DFT results

Crystal & Case & Functional & Remark & Result \\
\hline
adsorbed SiCl$_2$ on Rh(100) & - & RPBE//rev-vdW-DF2 & the same calculation in rev-vdW-DF2 missed its lab check; some starts fell apart, so it may be short-lived & chemisorption or physisorption energy (negative if bound) -2.64 eV; energy of formation from HCl(g), SiH$_4$(g) and H$_2$(g) -2.72 eV \\
EtOH adsorbed on bare Si(111), with adatoms and rest atoms (2×2) & coverage 0.65 × 10¹⁴ cm⁻², molecular state & HSE06-D3//r2SCAN+rVV10 & the same calculation in r2SCAN+rVV10 missed its lab check & E$_{slab}$+ads − E$_{slab}$ − E$_{ads}$,free -0.73 eV \\